First-principles data

[r²SCAN+rVV10 with HSE06 band edges] cubic FeSi (100)/TiO2 (100) (P4_2/mnm) interface: valence offset (film less substrate) = 2.33 eV, conduction offset (film less substrate) = 0.415 eV